With r2SCAN+rVV10, we obtain for S replacing Te (site 2 of 2) in hexagonal ScTe [P63/mmc] (25% S doping) (remark: doubtful: the average over energy may be far from the value at the Fermi level itself, and can even change the other way) a density of states within about 0.4 eV of the Fermi level of 0.667 states/eV per atom.
With HSE06, we obtain for the (1 1 0) surface plane of monoclinic Ru2BaO8 [C2/m] (14.1-Å-thick slab) (remark: doubtful) an electron affinity of 6.14 eV.
Calculations on neutral Ba on the La site in tetragonal Ag4LaBa3 [P4/mmm] (32-atom simulation cell) with HSEsol yield a density of states within about 0.4 eV of the Fermi level of 0.733 states/eV per atom.
With LDA, we obtain for Au replacing Ge in orthorhombic GeClBr [Pmn21] (site fraction 1/8) (remark: doubtful: it includes the strain energy of another functional's geometry) a substitution energy of 2.20 eV.
Calculations on the (1 0 0) surface plane of orthorhombic Ga2Mg5Ca [Immm] (10.1-Å-thick slab) with BLYP (remark: doubtful) yield a density of states within about 0.2 eV of the Fermi level of 0.410 states/eV per atom.
Calculations on tetragonal ordered Hf0.75Zr0.25IrSb [P-42m] with vdW-DF3-opt2 yield a volume of 21.5 Å³ per atom.
With EAM (force field), we obtain for tetragonal AlTa2 [I41/amd] a volume of 17.5 Å³ per atom.
With HSEsol, we obtain for Ir replacing Ga in tetragonal Ga2S2Te [I41md] (site fraction 1/12) a theoretical gap between filled and empty levels of 1.018 eV.
With GGA-PBEsol, we obtain for the (0001) surface plane of rhombohedral CuCo2Sc4 [R-3m] (7.0-Å-thick slab) a surface energy of 1.15 J/m².
With r²SCAN, we obtain for Zn replacing Pt in hexagonal Al2PtIrMg4 [P-6m2] (site fraction 1/4) a substitution energy of 2.33 eV.
Calculations on neutral Ni on the Si site (site 2 of 2) in tetragonal Ni2CoRuSi8 [I4/mmm] (24-atom simulation cell) with HSE06 yield a density of states within about 0.4 eV of the Fermi level of 0.279 states/eV per atom.
With GGA-PBEsol, we obtain for the neutral Ge vacancy in orthorhombic GeAl2O4 [Ama2] (42-atom supercell, elemental reference states) a defect formation energy of 4.73 eV.
Calculations on Se substituting for Mg in Mg2C [Fm-3m] (1 in 32) with evGW@r2SCAN yield a theoretical widest gap near the Fermi level of 0.762 eV and a theoretical gap between filled and empty levels of 0.762 eV.
Calculations on Pt replacing W in scheelite WSrO4 [I41/a] (25% Pt doping) with HSE06 yield a lattice constant c of 11.63 Å, a mean distance from the doped site to its 4 nearest neighbours of 1.900 Å and a change in volume per atom of -3.943 %.
With r2SCAN+rVV10, we obtain for the (10-10) surface of Ag2PbMnCl6 [R-3] (7.7 Å film) (remark: doubtful: it includes the strain energy of another functional's geometry) a surface energy of 0.26 J/m².
Calculations on the (110) surface of TiPdCuIn [F-43m] (11.1 Å film) with HSE06 (remark: doubtful: it includes the strain energy of another functional's geometry) yield a surface energy of 1.60 J/m².
With r²SCAN, we obtain for Ga6AsN5 [P31m] a density of 6.031 g/cm³, a mean distance to the nearest neighbour of 1.996 Å, a lattice constant a of 5.756 Å, a lattice constant c of 5.406 Å, a mean distance from N to its 4 nearest neighbours of 1.983 Å and a mean distance from As to its 4 nearest neighbours of 2.344 Å.
Calculations on the (11-20) surface plane of hexagonal C40 TiSi2 (6.2-Å-thick slab) with vdW-DF2 (remark: doubtful: it includes the strain energy of another functional's geometry) yield a surface energy of 1.43 J/m².
Calculations on the neutral Cr vacancy in rhombohedral Cr2Ti2CN3 [R-3m] (32-atom supercell, elemental reference states) with MS-B86bl (remark: doubtful: it includes the strain energy of another functional's geometry) yield a defect formation energy of 1.96 eV.
Calculations on Pb substituting for Ga in RuGa2 [Fddd] (1 in 32) with LDA yield a theoretical gap between filled and empty levels of 0.000 eV.
With LDA, we obtain for trigonal Sn4ZrS7Se3 [P3m1] a theoretical widest gap near the Fermi level of 0.474 eV and a theoretical gap between filled and empty levels of 0.474 eV.
Calculations on F replacing O in rhombohedral TiNiO3 [R3c] (site fraction 1/24) with r²SCAN (remark: not the ground state) yield a net spin moment of the cell of 15 μB and a largest spin moment on one atom of 1.647 μB.
Calculations on tetragonal Sb2Ga2O4SeS [I4mm] with GGA-PBEsol yield a static permittivity of 81.0.
Calculations on the neutral La vacancy in hexagonal Ga2Rh3La [P6/mmm] (36-atom supercell, elemental reference states) with BEEF-vdW (remark: doubtful: it includes the strain energy of another functional's geometry) yield a defect formation energy of 3.77 eV.